{"compound": "MgC6", "space_group": "P6/mmm", "system": "on the lattice of InC6", "method": "optB88-vdW", "mean density of states in a window of roughly ±0.2 eV centred on E_F [states/eV per atom]": 0.102}